* RuHfI6 (P-31m, no. 162), (0001) plane strained biaxially by -1.5%: PET-MAD-S 1.6+D3(BJ) (machine-learned potential) total energy per atom referenced to zero strain 1.694 meV per atom, average in-plane normal stress (+ tensile, − compressive) -0.551 GPa
* KNaLiAs (R3m), on the lattice of KNaLiP: r2SCAN ⟨d_NN⟩ 2.859 Å, average distance from the As site to its 6 nearest neighbors 2.757 Å
* carbon diselenide (CSe2) (Pa-3, no. 205): r2SCAN+D3(BJ) lowest zone-center optical phonon frequency (negative if imaginary) 25.62 cm⁻¹
* BeMn2O3 (Imm2), on the lattice of BeZn2O3: r2SCAN ⟨d_NN⟩ 1.737 Å, average distance from the Mn site to its 4 nearest neighbors 1.988 Å